Computed values

When Al4Co [I4/m, tetragonal] is calculated with PBEsol, the mean atomic volume is 14 Å³/atom. We ran PBEsol on Al4AsP3 [P-43m, cubic] and found that its mean atomic volume is 21 Å³/atom. When the (110) surface plane of B2 AuY [Pm-3m, cubic] (thickness t = 7.6 Å) is calculated with PBE, the average distance from each atom to its closest neighbor is 3.039 Å, the distance between the top and bottom atomic planes of the slab is 5.061 Å and the separation of the closest pair of atoms is 2.972 Å. When the (11-20) surface plane of ZnSiN2 (zinc silicon nitride) [P3m1, trigonal] (thickness t = 4.6 Å) is calculated with PBE, the electron affinity is 4.5 eV. When GeNi2Si [Pmm2, orthorhombic] is calculated with MACE-MPA-0 (machine-learned potential), the elastic tensor component C44 is 74.98 GPa and the VRH Poisson's ratio is 0.344. When La3Sc [P63/mmc, hexagonal] is calculated with PBE (remark: doubtful: it includes the strain energy of another functional's geometry), the formation energy per atom is 0.1 eV atom⁻¹. When the (001) surface plane of pyrite palladium diselenide (thickness t = 12.7 Å) is calculated with PBEsol, the γ_surf is 0.4 J/m^2. We ran revPBE on the (100) surface of TiWO5 [Pmn21] (5.7 Å film) (remark: doubtful: it includes the strain energy of another functional's geometry) and found that its γ_surf is 0.5 J/m^2. We ran r2SCAN on C6GePbSi6Sn2 [Pm, monoclinic] and found that its mean atomic volume is 15 Å³/atom. We ran revPBE+D3(BJ) on the (11-20) surface plane of MgGeN2 (magnesium germanium nitride) [P3m1, trigonal] (thickness t = 8.0 Å) (remark: doubtful: it includes the strain energy of another functional's geometry) and found that its γ_surf is 1.7 J/m^2. When a nanosheet of Bi2GaSbTe6 [Cm, monoclinic] (1-layer) is calculated with rev-vdW-DF2, the average distance from each atom to its closest neighbor is 2.930 Å, the separation of the outermost nuclei along the surface normal is 7.645 Å, the unit-cell parameter a is 4.240 Å and the b-axis lattice constant is 7.434 Å. We ran PBEsol on Ge_{Si} (next to 3 Co, 1 Ni and 1 Si) in CoHfNiSi2 [C2/m, monoclinic] (1 out of 12) and found that its substitution energy is 0.8 eV. When the (100) surface of Y2Si3N4O3 [P-421m] (3.8 Å film) is calculated with PBEsol, the electron affinity is 2.4 eV. We ran PBE on the (0001) surface of alpha-quartz SiO2 [P3121] (5.5 Å film) (remark: doubtful: it includes the strain energy of another functional's geometry) and found that its γ_surf is 2.2 J/m^2. In experiments on SiO2 (quartz, P3121), the mean surface energy is 0.78 J/m² (powder). When the (11-20) surface plane of Ge2SeSnTe2 [P3m1, trigonal] (thickness t = 6.3 Å) is calculated with PBEsol, the ionization potential is 4.9 eV. When neutral Au_{Zr} in A15 AuZr3 [Pm-3n, cubic] (supercell size: 32 atoms, chemical potential limit: Zr-rich) is calculated with PBEsol, the formation energy is 1.4 eV. We ran PBE on AlGaN4Sc2 [P4/mmm, tetragonal] and found that its CBM effective mass is 0.30 m_0. We ran PET-OMat-S (machine-learned potential) on neutral V_{Zr} in CN2Nb2Zr [I4/mmm, tetragonal] (30-atom simulation cell, with respect to the elemental phases) and found that its formation energy is 4.1 eV. When Hg3Li4Mg [Im-3m, cubic] is calculated with PBE, the crystallographic density Dx is 7.347 g/cm3, the average distance from each atom to its closest neighbor is 2.884 Å, the unit-cell parameter a is 6.661 Å, the average distance from Hg to its 8 nearest neighbors is 2.884 Å and the average distance from Mg to its 8 nearest neighbors is 2.884 Å. We ran LDA on a sheet of Zn6P3I2Cl (remark: doubtful) and found that its ionization potential is 4.1 eV. We ran PBE+D3(BJ) on BiSbTe3 [P2/m, monoclinic] and found that its formation energy per atom is -0.2 eV atom⁻¹. We ran LAK on Ge2SiSn [I-42d, tetragonal] and found that its mean atomic volume is 26 Å³/atom. When Au2Cu2Pb2Zr3 [Amm2, orthorhombic] is calculated with optB88-vdW, the mean atomic volume is 20 Å³/atom. We ran PBEsol on BaSrPt2As2 [P-3m1] (remark: doubtful) and found that its density of states within about 0.4 eV of the Fermi energy is 0.522 states/eV per atom.